When a germanium-for-carbon substitution (next to 4 Si) in HfWSi<sub>2</sub>C<sub>4</sub> (space group P3m1) (1/16 substitution) is calculated with r2SCAN+D3(BJ)-ATM, the DOS near E<sub>F</sub> (about ±0.4 eV) is 0.326 states/eV per atom. When MgHgS2 (space group Cm) is calculated with sX-LDA, the theoretical band gap is 1.72 eV. We ran HSEsol on a lithium-for-aluminum substitution (site 2 of 2) in Al<sub>4</sub>Zr<sub>2</sub>C<sub>5</sub> (space group C2/m) (1/12 substitution) and found that its DOS near E<sub>F</sub> (about ±0.4 eV) is 0.200 states/eV per atom. When an atomically thin sheet of Ni<sub>2</sub>SnTe<sub>2</sub> (space group P6<sub>3</sub>/mmc) (3-layer slab) is calculated with HSE06+D3(BJ), the theoretical band gap is 0.00 eV. When a neutral O vacancy (site 1 of 8) in HfNb2TiO8 (space group Pm) (24-atom cell, from the pure elements) is calculated with PBEsol, the formation enthalpy is 5.66 eV. When a (100) slab of HfZrMo (space group I4mm) (film 5.0 angstroms in thickness) is calculated with HSE06, the theoretical band gap is 0.00 eV. When a neutral selenium-site vacancy (site 2 of 4) in Zr<sub>2</sub>TiS<sub>2</sub>Se<sub>4</sub> (space group P3m1) (36 atoms per supercell, pure elements as reference) is calculated with LDA (remark: doubtful: it includes the strain energy of another functional's geometry), the formation enthalpy is 3.51 eV. We ran HSE06+D3(BJ) on Pt substituting for Ta (13-fold site) in Ta2Se (space group P4/nmm) (1 in 16) (remark: doubtful: it includes the strain energy of another functional's geometry) and found that its energy of substitution is 0.14 eV. When a neutral strontium-on-manganese antisite in Sr<sub>2</sub>MnSi<sub>2</sub>O<sub>7</sub> (space group P-42<sub>1</sub>m) (48 atoms per supercell, pure elements as reference) is calculated with r2SCAN, the formation enthalpy is -1.46 eV. We ran r2SCAN on ordered GaAlTe<sub>2.5</sub>Se<sub>0.5</sub> (space group P1) (remark: doubtful) and found that its m<sub>h</sub>* (harmonic average over directions) is 0.397 m0. We ran HSE12s on Hf<sub>2</sub>CuZn<sub>6</sub> (space group P-3m1) and found that its theoretical band gap is 0.00 eV. We ran PBEsol on a (010) slab of Y<sub>6</sub>P<sub>5</sub>As (space group C2/m) (film 11.9 angstroms in thickness) and found that its work function φ is 3.73 eV.